Computed values

At the r2SCAN meta-GGA level, B on Si's site next to Ga on Si's site in 4H-SiC in P63mc (4H polytype, charge 0, on the Si site with 4 C at 1.89 to 1.90 Å, atom: B with 4 C at 1.63 to 2.10 Å, part of the defect) shows a Bader charge of B (ground state) of 1.71 e.
According to DFT (PBEsol), sphalerite-structure GaN:(Ca,Ge) with 4.17 at.% Ca and 4.17 at.% Ge relative to all cations (0 GPa, Ga44Ca2Ge2N48 quasirandom supercell, single configuration) (remark: not checked against measurements) has a lattice constant a of 4.525 Å.
At the r2SCAN meta-GGA level, an O atom (bonded to 4 In; 2.86 Å from the defect) at an O vacancy with one H 4.0 Å away (charge -1; as H on metal; the missing O was bonded to 4 In; the metals nearest to the vacant site are In at 1.7 Å, In at 1.9 Å, In at 2.0 Å, Zn at 3.7 Å and Ga at 3.8 Å) in a-In–Ga–Zn–O with cation ratio In:Ga:Zn = 4:1:1 (remark: not checked against measurements; a learned potential made the glass; metals trap two of the electrons, and in HSE06 such forms are almost never as stable as charge +1; without the cell's charged background, about 0.2 eV higher per unit of positive charge; with the core hole its sign may differ) shows an initial-state O 1s binding-energy shift (relative to its element's mean in the defect-free film) of 0.07 eV and an initial-state O 1s binding-energy shift (relative to the same atom without the defect) of -0.11 eV.
According to HSE06 hybrid DFT, F on As's site in InAl3As4 in P-43m (an ordered alloy) (remark: a charge may not be stable; a further charge may be stable) has a lowest stable charge of -2 e.
At the r2SCAN meta-GGA level, W substituting for Si at the Σ9 (221)[1-10] symmetric tilt grain boundary of fluorite CoSi2 (areal solute density 2.36 atoms/nm²) (remark: the solute changed the boundary's structure) shows a shortest W-Si distance of 2.54 Å, a shortest W-Co distance of 2.58 Å, a Bader charge of the W solute of 0.51 e and an expansion normal to the boundary, relative to the clean one of -0.13 Å.
According to r2SCAN meta-GGA, an O atom (bonded to 2 In and 1 Ga; 2.63 Å from the defect) at an O vacancy holding one H (charge +1; as H on metal; the missing O was bonded to 4 In; nearest metals In at 2.0 Å, In at 2.3 Å, In at 2.4 Å, In at 2.5 Å and In at 3.3 Å) in amorphous In-Ga-O with In:Ga = 2:1 (remark: such values missed their lab check; a learned potential made the glass; includes a lasting rearrangement of the glass) has a quadrupole coupling C_Q of ¹⁷O of 4.48 MHz and a field-gradient asymmetry η of 0.42.
At the r2SCAN meta-GGA level, the 12 O atoms (those within 4 Å of the defect) at an O vacancy (charge 0; the missing O was bonded to 2 Ga and 1 Zn; nearest metals Ga at 1.6 Å, Zn at 1.8 Å, Ga at 2.3 Å, Ga at 2.5 Å and Zn at 3.4 Å) in amorphous Ga-Zn-O with Ga:Zn = 2:1 (remark: not checked against measurements; a learned potential made the glass) shows a mean initial-state O 1s binding-energy shift (relative to the same atoms without the defect) of 0.16 eV.
According to ωB97X-D3(BJ), the gas-phase oxidative addition Ir(CH2CHCH2)(CO)2 + HI → IrH(CH2CHCH2)I(CO)2 (remark: the path may end in a higher isomer of the product) has a reaction entropy at 298 K and 1 bar of -159.1 J/(mol K) and a zero-point contribution to the reaction enthalpy of 15.1 kJ/mol.
At the LAK ΔSCF on r2SCAN geometries level, an O atom (of a hydroxyl; neighbours Ga at 1.95 Å (which has 5 O), In at 2.16 Å (5 O); H at 0.975 Å; 0.98 Å from the defect) at interstitial H (charge +1; as a hydroxyl; nearest metals Ga at 2.4 Å, Ga at 2.4 Å, In at 2.8 Å, In at 2.9 Å and Ga at 3.0 Å) in amorphous In-Ga oxide (In:Ga = 1:1) (remark: a learned potential made the glass; includes a lasting rearrangement of the glass; without the cell's charged background, about 0.2 eV higher per unit of positive charge) shows a core-level O 1s binding-energy shift (relative to its element's mean in the defect-free film) of 1.31 eV.
According to ωB97M-V//r2SCAN+rVV10, the reaction H2(g) + Cl* → H* + HCl(g) (exchange with a surface group; the molecule's H atom bonds to the surface group's Cl atom, and the rest of the molecule stays on the surface) at a surface In atom on otherwise clean InP(111)A-2×2 (a neighbouring P bears H, 1.80 nm² cell) (remark: not checked against measurements; the products lie above the transition state; the saddle covers only part of the step) has an activation barrier (from the start of the path) of 0.44 eV, a transition-state energy (relative to the separated reactants) of 0.34 eV and an overall barrier (largest rise from any state to a later one, desorption included) of 1.39 eV.
At the HSE06 hybrid DFT level, In replacing P near the interface between pseudomorphic In0.5Ga0.5As and the InP(001) substrate (2.1 Å into the InP from interface 1, site bonded to 4 In) (remark: one site in one model; this method missed its lab check) shows an isotropic In-115 hyperfine coupling of the atom with the most spin (charge state +1) of -147.9 MHz.
At the r2SCAN+rVV10 level, a single In adatom on suspended graphene with one C vacancy, biaxially stretched by 2% (adsorbed state, relaxed) (remark: this method missed its lab check) shows a distance from the sheet's mid-plane of 1.93 Å.
According to collision-limit rate theory on PBE0-D3(BJ)//ωB97X-D3(BJ), gas-phase silyl group transfer between YCl3 and SiHCl3 producing Y(SiCl3)Cl2 and HCl (remark: not checked against measurements; no saddle was found, and the real rate may be far lower; a species has a lower isomer; an atom bridges the metal and another atom in the product) has a log10 of an upper bound on the rate constant in cm³ molecule⁻¹ s⁻¹ (100 °C, high-pressure limit) of -29.6, a log10 of an upper bound on the rate constant in cm³ molecule⁻¹ s⁻¹ (200 °C, high-pressure limit) of -25.4, a log10 of an upper bound on the rate constant in cm³ molecule⁻¹ s⁻¹ (300 °C, high-pressure limit) of -22.7 and a log10 of an upper bound on the rate constant in cm³ molecule⁻¹ s⁻¹ (400 °C, high-pressure limit) of -20.8.
According to PBE0-D3(BJ)//ωB97X-D3(BJ), the reactant complex of the gas-phase abstraction Co(Me-amd)2 + H → Co(CH3NC(CH3)NCH2)(Me-amd) + H2 (triplet; Me-amd: N,N'-dimethylacetamidinate) (remark: not checked against measurements) has an enthalpy at 298 K relative to the separated reactants of -98.1 kJ/mol.
At the r2SCAN meta-GGA level, Mg on Ga's site next to O on As's site in zinc-blende GaAs in F-43m (charge 0, atom: Mg with 1 O at 2.00 Å and 3 As at 2.60 to 2.64 Å, part of the defect) shows a Bader charge of Mg (ground state) of 1.59 e.
According to harmonic transition-state theory on RPBE//rev-vdW-DF2, SiH3N(CH3)2* → SiH2N(CH3)2* + H* on Ni/Si-terminated NiSi(111) with 3.5 preadsorbed N(CH3)2 per nm² (supercell area of 1.16 nm²) (remark: an adsorbed state may be short-lived; the barrier may be far too high, as the path may not begin at the reactant's lowest pose; getting through the layer probably has a higher barrier; may be too fast, as any rise to the separated fragments isn't counted; the reactant is unbound in this method, so this means little) has a log10 of the forward rate constant in s⁻¹ (200 °C) of -3.6, a log10 of the forward rate constant in s⁻¹ (300 °C) of -1.1 and a log10 of the forward rate constant in s⁻¹ (400 °C) of 0.7.
At the r2SCAN meta-GGA level, vacancy-mediated migration of Be in Ti2AlC in P63/mmc (on the Al sublattice, in a pair with one Al vacancy) (remark: not checked against measurements; activation energies built on it missed their lab check) shows a migration barrier (within the (001) plane) of 0.88 eV and a top of the highest hop in which the guest moves (above the lowest guest-vacancy pair) of 0.60 eV.
According to LC-ωPBE-D3(BJ)/SMD//B3LYP-D4, the aqueous cleavage of the Si-Ge bond of Si(OH)-Ge at a corner of a ten-atom cage cut from silicon and capped with H, as on a (111) face, with Si elsewhere (a cluster model of SiGe) by F⁻ (3 further explicit waters, etchant at 1 mol/L, associative path) (remark: this method missed its lab check; the change with temperature is unreliable; ωB97M-V's barriers for Ge and SiGe are far above those from measured etch rates) has a log10 of the Eyring rate per bond in s⁻¹ (80 °C, 1 mol/L of etchant) of -0.6.
According to r2SCAN ΔSCF on r2SCAN+rVV10 geometries, an O atom (bonded to C and Si, and to Cu of the surface; one of 2 alike) of intact adsorbed SiMe2(OMe)2 on bare Cu(111) (coverage 1.14 per nm²) (remark: not checked against measurements; the hole is probably overscreened in this small cell) has a core-level O 1s binding-energy shift (relative to O bonded to C and Si in gaseous SiMe2(OMe)2, after adding the adsorbate-free surface's work function) of -0.01 eV and a final-state (screening) part of the O 1s shift (relative to O bonded to C and Si in gaseous SiMe2(OMe)2, after adding the adsorbate-free surface's work function) of -2.24 eV.
At the HSE06 on r2SCAN geometries level, a Ga atom (bonded to 4 O; 3.88 Å from the defect) at interstitial H (charge -1; as a hydroxyl; nearest metals Zn at 2.5 Å, Zn at 2.5 Å, Zn at 3.3 Å, Zn at 3.4 Å and Zn at 3.6 Å) in amorphous Ga-Zn-O with Ga:Zn = 1:5 (remark: such values missed their lab check; a learned potential made the glass; it may ionize in a larger cell; metals trap two of the electrons, and in HSE06 such forms are almost never as stable as charge +1; the sign means little, as η is near 1) shows a quadrupole coupling C_Q of ⁷¹Ga of -13.3 MHz.
According to PBE0-D3(BJ)/SMD//B3LYP-D4, Si-O scission by HF with H3PO4 (aqueous, SiO2 modeled as the cluster Si(OSiH3)(OH)2-OH) (3 additional explicit water molecules, 1 M preassociated etchant, associative pathway) (remark: this method missed its lab check) has a Gibbs energy barrier at 25 °C (largest rise from the reactants or any minimum reached first) of 54.5 kJ/mol and a log10 of the Eyring rate per bond in s⁻¹ (25 °C, 1 mol/L of preassociated etchant) of 3.2.
At the r2SCAN on r2SCAN+rVV10 geometries level, the reaction Sn-O + H2O → Sn-OH + H-O of one molecule with one Sn-O bond in amorphous SnO2 (at one 1.93 Å bond picked for a low transition state, with the attacked Sn bonded to 5 O, and the leaving O to 2 Sn at an angle of 128° to the bond) (remark: barely checked against measurements; a learned potential made the glass; probably about 0.2 eV too low, to judge by coupled cluster on molecules; the search is unsure in glasses with a metal; the attacked bond doesn't fully break) shows a transition-state energy (relative to the free gas and the empty glass) of -0.28 eV.
At the r2SCAN meta-GGA level, the Li interstitial (Li(i)) in molybdenum monophosphide in P-6m2 shows a Bader charge of Li of 0.77 e, a magnetic moment of Li of 0 μB, a relaxation volume of 7.3 Å³, a shortest Li-P distance of 2.03 Å and a shortest Li-Mo distance of 2.48 Å.
At the PBE0-D3(BJ) on r2SCAN+rVV10 geometries level, the reaction Ta-N + NH3 → Ta-NH2 + H-N of one molecule with one Ta-N bond in Ta3N5 in non-crystalline form (one typical site: 2.06 Å bond, attacked Ta with 5 N neighbors, leaving N with 4 Ta neighbors, angles to the bond 100°, 112° and 134°) (remark: a learned potential made the glass) shows a calculated gap of the cell at Γ (before the molecule comes) of 3.08 eV and a calculated gap of the cell at Γ (with the molecule beside it, before it reacts) of 3.02 eV.